Formula  System  Functional  Remark  Et − Ev (+3/+2), GaN [eV]  Et − Ev (+2/+1), GaN [eV]
N vacancy with added H and F near the interface of Si3N4 on the polar faces of GaN  d = 1.4 Å into GaN, interface 1: Ga-polar GaN(0001)/Si3N4  hybrid DFT (HSE06)  one site in one model; a metastable level; this method missed its lab check  2.34  1.76